Simulation summary

- zinc blende cadmium sulfide (space group F-43m), Pd_Cd center: HSE06 (remark: a charge may not be stable) highest stable charge q 2 e
- Sn(NMe2)4 adsorbed on hydroxylated monoclinic HfO2(001), with 7.6 bridging OH per nm², coverage 0.95 per nm², reacted: SnC8H25N4 (with H from the surface, on Hf and O): HSE06-D3//r²SCAN+rVV10 (remark: not checked against measurements; other products may be lower) reaction energy for chemisorption from the gas, with reaction at the surface (negative = exothermic) -2.46 eV
- monoclinic gallium oxide, Cr_Ga center, octahedrally coordinated Ga site, +1 charge state, spin with 2 unpaired electrons, without carrier scattering, 1e20 cm⁻³ defects, averaged over crystal directions: r²SCAN + T-matrix and Boltzmann transport (remark: this method missed its lab check on dopants that give free carriers; the defect's scattering is probably a little low; leaves out scattering by the defect's spin or reorientation; the change in the bonds probably reaches beyond the atoms calculated; probably a little high, from the phonon mesh) relative reduction in κ_ph (300 K) 10 %, added lattice thermal resistivity Δ(1/κ_L) at 300 K 6.1 m K/kW
- a single Ti adatom on bare anatase TiO2(101): PBEsol (remark: the same calculation in r2SCAN+rVV10 missed its lab check on metal adatoms; the adatom is metastable, as it's lower once it enters or rearranges the surface) adsorption energy relative to the free atom (negative = bound) -6.334 eV
- a-InGaO (In:Ga = 3:1), O atom (bonded to 4 In; 3.51 Å from the defect) at an O vacancy (charge 0; the missing O was bonded to 2 In and 2 Ga; nearest metals Ga at 1.5 Å, Ga at 1.7 Å, In at 2.5 Å, In at 2.7 Å and In at 3.6 Å): LAK on r²SCAN geometries (remark: such values missed their lab check; a learned potential made the glass) C_Q (e²qQ/h) of ¹⁷O -1.53 MHz
- monoclinic zirconia (space group P2_1/c), Ce_Zr center: DD-RSH-CAM (remark: a further charge may be stable; not checked against measurements) highest stable charge q 0.00 e
- interstitial O in non-crystalline In-Zn oxide of metal ratio In:Zn = 1:1: r2SCAN (remark: a learned potential made the glass; not checked against measurements; it may sooner change its charge at most sites; a lower hop is often missed; the sites that gave a value needn't be typical) standard deviation over sites of the lowest single-hop barrier (charge -2, the spare oxide ion moves on) 0.23 eV
- a-InGaO (In:Ga = 1:5), O atom (bonded to 1 In and 2 Ga; 3.19 Å from the defect) at an O vacancy holding one H (charge -1; as H on metal; the missing O was bonded to 1 In and 2 Ga; nearest metals Ga at 1.4 Å, Ga at 1.6 Å, In at 2.4 Å, Ga at 2.8 Å and Ga at 3.4 Å): r2SCAN (remark: such values missed their lab check; a learned potential made the glass; metals trap two of the electrons, and in HSE06 such forms are almost never as stable as charge +1) C_Q (e²qQ/h) of ¹⁷O 5.78 MHz, EFG asymmetry parameter η 0.21
- HfZrO4 (space group Pc), Sc on Hf's site next to a vacancy of O, on the O site with 2 Hf + 2 Zr neighbours at a mean 2.19 Å, net spin 1 μB at charge 0 and 0 μB at charge -1, in a metastable form at charge 0: HSE06 + one-dimensional multiphonon theory (remark: such values missed their lab check badly, and real capture can be far faster) direct non-radiative multiphonon capture cross-section for electrons at 300 K, defect initially in charge state 0 3.6e-17 cm², direct non-radiative multiphonon capture cross-section for electrons at 150 K, defect initially in charge state 0 2.7e-17 cm², direct non-radiative multiphonon capture cross-section for electrons at 450 K, defect initially in charge state 0 5.2e-17 cm², C_n (300 K, direct multiphonon capture, defect charge q = 0 before capture) 3.1e-10 cm³/s, E_σ for electron capture near 300 K, initial charge state q = 0 0.02 eV
- clean (0001) surface of ruthenium, C atom (bonded to 3 H and C, and to Ru of the surface) of intact adsorbed Ru(acac)3, 0.63 nm⁻² coverage: r²SCAN ΔSCF on r²SCAN+rVV10 geometries (remark: not checked against measurements; partly dissociated, with a bond stretched by over 18%) work-function-corrected C 1s binding energy shift vs. C with 4 bonded H neighbours in CH4 vapour (Φ of the adsorbate-free surface added) -0.87 eV, C 1s binding-energy shift excluding final-state relaxation, with the pre-adsorption surface work function added (reference: C bonded to 4 H in gas-phase CH4) 2.78 eV, final-state (FS) term of the C 1s CLS (ref. C bound to 4 H in CH4 gas, adsorbate-free surface WF added) -3.65 eV
- borophosphosilicate glass with three B and two P to 14 Si (modelled as Si28B6P4O75), reaction B-O + H2S → B-SH + H-O of one molecule with one B-O bond, at one 1.36 Å bond picked as typical, with the attacked B bonded to 3 O, and the leaving O to 1 B and 1 Si at an angle of 137° to the bond: r²SCAN on r²SCAN+rVV10 geometries (remark: not checked against measurements; the glass is a bond-switching model) reactant complex energy with respect to the isolated molecule and the empty glass 0.40 eV
- MgO (space group Fm-3m), Ga on Mg's site next to a vacancy of O, in its lowest form at each charge: HSE06 (remark: the supercell may bias an open shell's anisotropy; not checked against measurements) minimum dE_f/dε over defect orientations for biaxial tensile strain in the (001) plane, charge state 0 -138 meV/%, upper bound over defect orientations of the formation energy change per unit tensile biaxial strain in the (001) plane, defect charge 0 -82 meV/%, minimum ∂E_form/∂ε over orientations, uniaxial tension along [110] with lateral relaxation, charge state 0 -66 meV/%, highest slope of formation energy vs. tensile strain among defect orientations, uniaxial stress along [110], charge 0 -39 meV/%
- HCHO on Ir(111) with 2.9 preadsorbed CH2CHCH2 per nm², lateral cell area: 1.03 nm²: r²SCAN+rVV10//rev-vdW-DF2 (remark: the same calculation in rev-vdW-DF2 missed its lab check on clean surfaces; an adsorbed state may be short-lived) coverage-induced change in adsorption energy from the clean surface (positive if weaker) 0.03 eV
- H-terminated Si(100)-(2×1) (one H per dimer atom), C atom (in C5H5; bonded to H and 2 C; one of 4 alike) of the adsorbed product of the step Si-H* + CoCp2 → Si-C5H5* + CoH(C5H5), 0.85 nm⁻² coverage: PBEsol ΔSCF on r²SCAN+rVV10 geometries (remark: not checked against measurements; the product may have lower forms) C 1s BE shift from C with 4 bonded H neighbors in CH4 vapor -2.06 eV
- B substituting for the Si atom at a dangling-bond site (three Si back bonds) near the Al2O3/Si(001) interface, 0.9 Å into the silicon from its upper (001) interface with Al2O3 (interface 1): HSE06 (remark: one site in one model) net spin moment of the cell at charge -1 1 μB, distance from the B atom to its nearest bonded neighbor, Si, in the -1 charge state 2.002 Å, intrinsic atomic orbital (IAO) partial charge of B in charge state -1 -0.74 e, max. Hirshfeld spin per atom (B, q = -1) 0.37 μB
- a-InGaZnO (In:Ga:Zn = 10:1:1), In atom (with a share of the trapped electrons; neighbours O at 2.14, 2.24, 2.24, 2.32 and 2.35 Å; nearest metal In at 2.93 Å; 2.67 Å from the defect) at interstitial H (charge -1; as a hydroxyl; nearest metals In at 2.5 Å, In at 2.7 Å, In at 2.8 Å, Ga at 2.8 Å and Ga at 2.9 Å): LAK ΔSCF on r²SCAN geometries (remark: not checked against measurements; a learned potential made the glass; it may ionize in a larger cell; metals trap two of the electrons, and in HSE06 such forms are almost never as stable as charge +1; without the cell's charged background, about 0.2 eV higher per unit of positive charge) ΔBE(In 3d) relative to the In mean in the defect-free film -0.53 eV